Calculated properties

Within DFT-PBE, PtPdGeSi [Pmc21] (on the lattice of PtNiGeSi) is found to have a density of states within about 0.2 eV of the Fermi level of 0.248 states/eV per atom.

Within DFT-r2SCAN, face-centered cubic Ag is found to have a density of states within about 0.2 eV of the Fermi level of 0.258 states/eV per atom and a mean Fermi velocity of 14.72 10⁵ m/s.

Within DFT-PBEsol, NbO₃Pb [Pm3̄m] is found to have a density of states within about 0.2 eV of the Fermi level of 0.390 states/eV per atom.

Within DFT-PBEsol, MnFeCoPd [P4mm] is found to have a density of states within about 0.2 eV of the Fermi level of 1.204 states/eV per atom, a mean Fermi velocity of 2.059 10⁵ m/s, a spin polarisation near the Fermi level of 32.15 %, a largest spin moment on one atom of 2.718 μB, a Drude plasma energy (mean over directions) of 4.344 eV and a Drude plasma energy (in the basal plane) of 4.499 eV.